Pca2₁ HfO$_2$ with 12.5% Al on cation sites and compensating vacancies on 3.12% of O sites, dopants filling adjacent cation planes perpendicular to the b axis in turn, unstrained Hf$_{28}$Al$_4$O$_{62}$ supercell by r2SCAN+rVV10 (remark: not checked against measurements) -> average ion-clamped dielectric constant ε$_∞$ 4.52
monoclinic (P21/c) ZrO2 with Nb on 12.5% of the cation sites and N on 6.25% of the anion sites, stress-free, one quasi-random Zr28Nb4O60N4 cell by r2SCAN+rVV10 (remark: not checked against measurements) -> average ion-clamped dielectric constant ε$_∞$ 5.32
monoclinic (P21/c) HfO2 with Ca on 6.25% of the cation sites and Mo on 6.25% of the cation sites, stress-free, one quasi-random Hf28Ca2Mo2O64 cell by LDA (remark: not checked against measurements) -> average ion-clamped dielectric constant ε$_∞$ 5.28
tetragonal (P42/nmc) ZrO2 with Sr on 3.12% of the cation sites and compensating vacancies on 1.56% of the O sites, clamped to the polar phase's (111) plane at 0% biaxial strain, in its own lowest orientation, one quasi-random Zr31SrO63 cell by r²SCAN (remark: not checked against measurements) -> average ion-clamped dielectric constant ε$_∞$ 5.00
polar orthorhombic (Pca21) Hf$_{0.5}$Zr$_{0.5}$O$_2$ with Sb on 12.5% of the cation sites and compensating vacancies on 3.12% of the O sites, zero pressure, one Hf$_{14}$Zr$_{14}$Sb$_4$O$_{62}$ SQS by HSE06 (remark: not checked against measurements) -> average ion-clamped dielectric constant ε$_∞$ 4.70
monoclinic (P21/c) HfO2 with Gd on 6.25% of the cation sites and compensating vacancies on 1.56% of the O sites, stress-free, one quasi-random Hf30Gd2O63 cell by r2SCAN+rVV10 (remark: not checked against measurements) -> average ion-clamped dielectric constant ε$_∞$ 4.51
t-phase Hf$_{0.5}$Zr$_{0.5}$O$_2$ (space group P42/nmc) with 6.25 cation% Y and 6.25 cation% Ta, zero pressure, one Hf$_{14}$Zr$_{14}$Y$_2$Ta$_2$O$_{64}$ SQS by PBEsol (remark: not checked against measurements) -> average ion-clamped dielectric constant ε$_∞$ 5.36
polar orthorhombic (Pca21) ZrO2 with Lu on 18.8% of the cation sites and compensating vacancies on 4.69% of the O sites, stress-free, one quasi-random Zr26Lu6O61 cell by PBEsol (remark: not checked against measurements; the polar phase is strongly distorted) -> average ion-clamped dielectric constant ε$_∞$ 5.25
P21/c Hf$_{0.5}$Zr$_{0.5}$O$_2$ with 18.8% of the cations replaced by Sc, charge-balanced by O vacancies at 4.69% site concentration, zero pressure, one Hf$_{13}$Zr$_{13}$Sc$_6$O$_{61}$ SQS by r²SCAN (remark: not checked against measurements) -> average ion-clamped dielectric constant ε$_∞$ 4.57
Sr/Ta co-substituted Pca2₁ ZrO$_2$ (Sr on 3.12% of cation sites, Ta on 6.25% of cation sites), zero pressure, one Zr$_{29}$Ta$_2$SrO$_{64}$ SQS by HSE06 (remark: not checked against measurements) -> average ion-clamped dielectric constant ε$_∞$ 4.69
t-phase ZrO$_2$ (space group P42/nmc) with 6.25 cation% Y and 6.25 cation% Ta, Zr$_{28}$Y$_2$Ta$_2$O$_{64}$ SQS supercell, one configuration, matched to the polar phase's (001) plane at 0% biaxial strain, own lowest-energy orientation by r2SCAN+rVV10 (remark: not checked against measurements) -> average ion-clamped dielectric constant ε$_∞$ 5.04
tetragonal (P42/nmc) ZrO2 with Ge on 6.25% of the cation sites, clamped to the polar phase's (001) plane at 0% biaxial strain, in its own lowest orientation, one quasi-random Zr30Ge2O64 cell by r2SCAN+rVV10 (remark: not checked against measurements) -> average ion-clamped dielectric constant ε$_∞$ 4.99
polar orthorhombic (Pca21) ZrO$_2$ with Bi on 18.8% of the cation sites and compensating vacancies on 4.69% of the O sites, zero pressure, one Zr$_{26}$Bi$_6$O$_{61}$ SQS by r²SCAN (remark: not checked against measurements; a more distorted form of the stress-free polar phase is lower) -> average ion-clamped dielectric constant ε$_∞$ 5.25
tetragonal (P42/nmc) Hf0.5Zr0.5O2 with Sc on 3.12% of the cation sites and Ta on 3.12% of the cation sites, stress-free, one quasi-random Hf15Zr15ScTaO64 cell by r2SCAN+rVV10 (remark: not checked against measurements) -> average ion-clamped dielectric constant ε$_∞$ 4.95
polar orthorhombic (Pca21) Hf0.5Zr0.5O2 with Al on 12.5% of the cation sites and F on 6.25% of the anion sites, stress-free, one quasi-random Hf14Zr14Al4O60F4 cell by LDA (remark: not checked against measurements; a more distorted form of the stress-free polar phase is lower) -> average ion-clamped dielectric constant ε$_∞$ 4.97
tetragonal (P42/nmc) ZrO2 with Zn on 3.12% of the cation sites and compensating vacancies on 1.56% of the O sites, clamped to the polar phase's (111) plane at 0% biaxial strain, in its own lowest orientation, one quasi-random Zr31ZnO63 cell by r2SCAN+rVV10 (remark: not checked against measurements) -> average ion-clamped dielectric constant ε$_∞$ 5.05
polar orthorhombic (Pca21) ZrO2 with Sm on 18.8% of the cation sites and compensating vacancies on 4.69% of the O sites, stress-free, one quasi-random Zr26Sm6O61 cell by r2SCAN+rVV10 (remark: not checked against measurements; the polar phase is strongly distorted) -> average ion-clamped dielectric constant ε$_∞$ 4.85
polar orthorhombic (Pca21) ZrO$_2$ with Mg on 9.38% of the cation sites and compensating vacancies on 4.69% of the O sites, zero pressure, one Zr$_{29}$Mg$_3$O$_{61}$ SQS by PBEsol (remark: not checked against measurements; a more distorted form of the stress-free polar phase is lower) -> average ion-clamped dielectric constant ε$_∞$ 5.25
Hf$_{0.5}$Zr$_{0.5}$O$_2$ with the tetragonal P42/nmc structure, Hf$_{16}$Zr$_{16}$O$_{64}$ SQS supercell, one configuration, matched to the polar phase's (101) plane at +2% biaxial strain, own lowest-energy orientation by PBEsol (remark: not checked against measurements; the tetragonal cell is distorted, and is tetragonal only on average) -> average ion-clamped dielectric constant ε$_∞$ 5.32
tetragonal (P42/nmc) HfO2 with In on 18.8% of the cation sites and compensating vacancies on 4.69% of the O sites, stress-free, one quasi-random Hf26In6O61 cell by LDA (remark: not checked against measurements; the tetragonal cell is distorted, and is tetragonal only on average) -> average ion-clamped dielectric constant ε$_∞$ 5.10
P21/c HfO$_2$ with 9.38% of the cations replaced by Zn, charge-balanced by O vacancies at 4.69% site concentration, zero pressure, one Hf$_{29}$Zn$_3$O$_{61}$ SQS by r2SCAN+rVV10 (remark: not checked against measurements) -> average ion-clamped dielectric constant ε$_∞$ 4.47
HfO$_2$ with the tetragonal P42/nmc structure, polar-phase (001) in-plane lattice, ε$_∥$ = -2%, this phase in its lowest-energy epitaxial orientation by r²SCAN (remark: not checked against measurements) -> average ion-clamped dielectric constant ε$_∞$ 4.74
t-phase HfO$_2$ (space group P42/nmc) with 3.12 cation% Al and 3.12 cation% V, zero pressure, one Hf$_{30}$AlVO$_{64}$ SQS by HSE06 (remark: not checked against measurements; the tetragonal cell is distorted, and is tetragonal only on average) -> average ion-clamped dielectric constant ε$_∞$ 4.45
t-phase HfO$_2$ (space group P42/nmc) with 9.38 cation% Sc and 9.38 cation% P, zero pressure, one Hf$_{26}$Sc$_3$P$_3$O$_{64}$ SQS by PBEsol (remark: not checked against measurements; the tetragonal cell is distorted, and is tetragonal only on average; the cell is held, and may deform if free) -> average ion-clamped dielectric constant ε$_∞$ 4.91